First-principles data

crystal	symmetry	functional	Ni(II) ³T2 crystal-field band energy [eV]	d–d excitation energy to the ³T_1(F) state of nickel(II) [eV]	Ni²⁺ ³A_2 → ³T_1(P) transition energy [eV]
MgTeO4	P21/c	NEVPT2	0.927	1.64	3.31
La2MgPdO6	P21/c	NEVPT2	1.287	2.15	3.69
wolframite-type MgWO4	P2/c	NEVPT2	0.923	1.61	3.25
ZnMoO4	P-1	NEVPT2	0.96	1.64	3.28